Simulation summary

HSE06 predicts that interstitial O near the a-SiO2/a-InGaZnO4 interface in structure model 2 (4.0 Å deep in a-InGaZnO4 from interface 2, coordination 2 In + 1 Zn (q = +2), 2 In + 1 Zn (q = -2)) (remark: one site in one model; shallow levels aren't counted; the defect moves or rebonds away from this site) has a stable defect charge at EF − EV = 0, with EV that of a-InGaZnO4 of 2 e and a charge state of lowest formation energy at the conduction band minimum of amorphous InGaZnO4 of -2 e.